DFT results

* Ni1 Si2 [Fm-3m, No. 225], (110)-oriented surface, 3.8 Å thick: revPBE (remark: doubtful: it includes the strain energy of another functional's geometry) surface energy 1.11 J/m2